Simulation summary

According to r2SCAN on r2SCAN+rVV10 geometries, a surface Cu atom (bonded to 8 Cu; level with the surface's top heavy atom; one of 16 alike) of Cu(100) (clean surface) has a Q$_{Bader}$ of Cu (ground state) of -0.02 e and a Bader charge on core-ionised Cu, counting the hole's positive charge of 0.43 e.